Calculated properties

Q: What does optB88-vdW//rev-vdW-DF2 give for CHCHCHCHCCHC* → CCHCHCHCCHC* + H* on Ni(111) (remark: the same calculation in rev-vdW-DF2 missed its lab check)?
A: The activation barrier from the adsorbed reactant is 0.52 eV.

Q: What does DFT-HSE06 give for N replacing O in ZnO (zinc monoxide) (charge +2, spin 1/2, about Cs symmetry, nucleus: Zn with 4 O at 1.97 to 1.99 Å, 5.01 Å from the atom with the most spin, mean of 2 alike) (remark: this charge is never the stable one; the isotropic part lacks core polarization)?
A: The isotropic ⁶⁷Zn hyperfine coupling a is 0.96 MHz and the axial ⁶⁷Zn hyperfine coupling b (A∥ = a + 2b) is 0.16 MHz.

Q: What does DFT-HSE06 give for an O vacancy holding one H in amorphous In-Zn oxide (In:Zn = 1:2) (mean over 5 sites with 1 In + 3 Zn around the site) (remark: a learned potential made the glass; not checked against measurements; in r2SCAN it would probably ionise first at some sites)?
A: The lowest single-hop barrier (charge +1, from H on metal to a hydroxyl) is 1.06 eV and the lowest single-hop barrier (charge +1, H moves among the metals) is 1.57 eV.

Task: estimate the LAK result for Sc3Ni4Ge4 (Immm, #71) (r2SCAN structure, axes a < b < c).
Answer: product ρλ of resistivity and mean free path (constant mean free path, along a) 17.6 ×10⁻¹⁶ Ω m², product ρλ of resistivity and mean free path (constant mean free path, along b) 36.7 ×10⁻¹⁶ Ω m², product ρλ of resistivity and mean free path (constant mean free path, along c) 26.2 ×10⁻¹⁶ Ω m² and product ρλ of resistivity and mean free path (constant mean free path, from the conductivity's mean over directions) 24.5 ×10⁻¹⁶ Ω m²

Task: estimate the HSE06 + Boltzmann transport with a constant relaxation time result for CsCl-type ruthenium monosilicide (Pm-3m, #221) (r2SCAN structure) (remark: the same calculation in r2SCAN missed its lab check on Hall coefficients for a constant mean free path; the mean Hall coefficient's sign depends on the scattering that is assumed).
Answer: ordinary weak-field Hall coefficient at 295 K (negative if electron-like) -0.526 ×10⁻¹⁰ m³/C

Q: What does r2SCAN+rVV10 give for the reaction Si-CH3 + NH3 → Si-NH2 + CH4 of one molecule with one Si-CH3 bond in amorphous SiC:H with a hydrogen content of 42 at.% (simulation cell Si40C44H60) (at one 1.87 Å bond picked for a low transition state, with the attacked Si bonded to 1 H and 3 C, and the leaving C to 3 H and 1 Si at angles of 107°, 112° and 114° to the bond) (remark: the glass is a bond-switching model)?
A: The zero-point correction to the energy of the molecule beside the bond before it reacts (relative to the free gas and the empty glass) is 0.07 eV, the zero-point correction to the transition-state energy (relative to the free gas and the empty glass) is -0.04 eV and the zero-point correction to the reaction energy (from the free gas and the empty glass, with the by-product removed to the gas) is 0.00 eV.

Q: What does optB88-vdW//r2SCAN+rVV10 give for the reaction [C2H3O2]* + TiCl4 → Cl* + [C2H3O2]TiCl3* at a full inhibitor layer of acetic acid (bound by AcOH → C2H3O2* + ½ H2; 7.6 per nm²), less one molecule per cell, on bare Ru(0001) slab (1.57 nm² cell) (remark: not checked against measurements; from a constrained structure, not a true saddle)?
A: The transition-state energy (relative to the separated reactants) is -0.31 eV and the activation barrier (from the adsorbed state) is 0.43 eV.

Q: What does r2SCAN+rVV10 give for a 4-layer stack of BN in Ab Bc Ab Bc stacking (sites lettered from the bottom, anions in capitals, in an applied vertical field D/ε0, positive upward, atoms held fixed, steps are vacuum above minus below, without the applied field's own drop) (remark: not checked against measurements)?
A: The electrostatic potential step at -2 V/nm is -1528.7 mV, the electrostatic potential step at -1 V/nm is -706.5 mV, the electrostatic potential step at -0.4 V/nm is -213.0 mV, the electrostatic potential step at 0 V/nm is 115.9 mV, the electrostatic potential step at 0.4 V/nm is 444.9 mV and the electrostatic potential step at 1 V/nm is 938.3 mV.

Task: estimate the r2SCAN+rVV10 with HSE06 band edges result for F replacing S in 2H-moly disulfide (P6_3/mmc, #194) (remark: a charge may not be stable; this method missed its lab check).
Answer: transition level above valence band (0/-1) 1.38 eV and transition level below conduction band (0/-1) 0.10 eV

Task: estimate the r2SCAN+rVV10 result for layered hexagonal phase of Al0.67Sc0.33N with a gallium cation fraction of 16.7%, constrained to stay flat (clamped to the wurtzite phase's (0001) plane at 0% biaxial strain, one quasi-random Al24Sc16Ga8N48 cell) (remark: not checked against measurements).
Answer: energy relative to the wurtzite film 266.5 meV per formula unit

Q: What does DFT-HSE06 give for interstitial F paired with substitutional Au in Si (elemental silicon) (net spin 2 μB at charge 0 and 1 μB at charge -1) (remark: it has rearranged away from the named sites; the spin is unsure; such energies were too low in their lab check)?
A: The vertical emission energy if radiative (electron capture at charge 0) is 0.08 eV, the vertical photoionization energy (electron release from charge -1) is 0.48 eV, the vertical emission energy if radiative (hole capture at charge -1) is 0.66 eV and the vertical photoionization energy (hole release from charge 0) is 1.06 eV.

Task: estimate the harmonic transition-state theory on optB88-vdW//rev-vdW-DF2 result for CH2OH* dissociation to HCHO* + H* on the CoSi2(110) surface exposing both Co and Si (remark: the same calculation in rev-vdW-DF2 missed its lab check on barriers).
Answer: log10 of the forward rate constant in s⁻¹ (200 °C) 10.5, log10 of the forward rate constant in s⁻¹ (300 °C) 11.0, log10 of the forward rate constant in s⁻¹ (400 °C) 11.3 and log10 of the backward rate constant in s⁻¹ (300 °C, per site at unit coverages) 3.6

Task: estimate the LAK + defect scattering theory result for interstitial Cl in Mo (molybdenum) (Im-3m, #229).
Answer: residual resistivity in the dilute limit 13.9 μΩ cm per at.%

Q: What does r2SCAN-D4//PBE0-D3(BJ) give for the gas-phase reaction Ni(C2H4)(CO)3 → Ni(C2H4)(CO)2 + CO (remark: this method missed its lab check)?
A: The bond dissociation enthalpy at 298 K is 93.1 kJ/mol.

Task: estimate the one-shot HSE06 on r2SCAN+rVV10 orbitals and geometries result for an unsupported 4-cation-layer (010) slab cleaved from ferroelectric o-Hf0.5Zr0.5O2 (Pca21) (polar axis c, Hf and Zr in alternate planes, with 2 × (O replaced by 2 F) on each face per 27 Å² cell) (remark: not checked against measurements; it may have no barrier to the lower form; only metastable; the k-mesh can miss a band edge).
Answer: electron affinity (from the bulk band edge, face with the higher vacuum level) 4.92 eV and electron affinity (from the bulk band edge, face with the lower vacuum level) 2.82 eV

Task: estimate the r2SCAN+rVV10//rev-vdW-DF2 result for CH3CH2CH2* dissociation to CH3CHCH2* + H* on the TiN(100) surface exposing both N and Ti (remark: not checked against measurements).
Answer: reaction energy (each species adsorbed separately) 0.78 eV

Q: What does RPBE//rev-vdW-DF2 give for COOH on Si-terminated TaSi2(10-12) (remark: the same calculation in rev-vdW-DF2 missed its lab check)?
A: The formation energy (against H2O(g), CH4(g) and H2(g)) is 2.01 eV.

Q: What does DFT-PBEsol give for Al replacing Si in MnP-type nickel monosilicide (remark: not checked against measurements)?
A: The relaxation volume is 1.6 Å³, the slope of the formation energy with tensile biaxial strain in the (001) plane is -21 meV/% and the slope of the formation energy with tensile strain under uniaxial stress along [100] is -5 meV/%.

Q: What does transition-state theory on r2SCAN-D4//PBE0-D3(BJ) give for the gas-phase reaction Ta(NtBu)(NEtMe)3 + H2 → Ta(NtBu)H(NEtMe)2 + HNEtMe (remark: not checked against measurements)?
A: The log10 of the rate per molecule in s⁻¹ under 100 Pa of the co-reactant (200 °C) is -6.9, the log10 of the rate per molecule in s⁻¹ under 100 Pa of the co-reactant (300 °C) is -5.1 and the log10 of the rate per molecule in s⁻¹ under 100 Pa of the co-reactant (400 °C) is -3.8.

Q: What does ωB97M-V/C-PCM//B3LYP-D4 with no outer waters and a literature proton hydration energy give for the reaction [Pt(OH)5(H2O)]⁻(aq) ⇌ [Pt(OH)6]²⁻(aq) + H⁺(aq) (remark: the same calculation in ωB97M-V/SMD missed its lab check)?
A: The pKa at 25 °C is 10.5.

Task: estimate the r2SCAN-D4//ωB97X-D3(BJ) result for the gas-phase dissociative ionization e⁻ + AlH3(PMe3) → AlH2(PMe3) + H⁺ + 2 e⁻ (remark: not checked against measurements).
Answer: thermochemical threshold energy at 0 K 17.01 eV

Task: estimate the CCSD(T)//ωB97X-D3(BJ) result for the gas-phase dissociation (CH2SiCl2)2 → C2H3Cl4Si2 (SMILES Cl[Si]1(Cl)[CH][Si](Cl)(Cl)C1) + H (parent molecule: 1,1,3,3-tetrachloro-1,3-disilacyclobutane) (remark: not checked against measurements).
Answer: bond dissociation energy at 0 K 4.23 eV

Task: estimate the PBEsol + Landauer transport result for the asymmetric 40.5° grain boundary (5 -14 3)/(-5 -13 6) (Σ23) in CsCl-type NiAl (remark: the same calculation in r2SCAN missed its lab check on pure metals' clean boundaries).
Answer: specific resistance 0.770 fΩ m², mean electron reflection probability (incident from the (5 -14 3) grain) 43.5 %, mean electron reflection probability (incident from the (-5 -13 6) grain) 44.7 % and Landauer conductance per area 0.5735 ×10¹⁵ S/m²

Task: estimate the LC-ωPBE-D3(BJ)/SMD//B3LYP-D4 result for the formation of H2O and GaCl2(OAsH2)(H2O) from H2O2 and GaCl2(AsH2)(H2O) in aqueous solution (undissociated molecules at 1 mol/L in pure water, no explicit solvent) (remark: checked against only a few measurements).
Answer: Gibbs energy of reaction at 25 °C -313.8 kJ/mol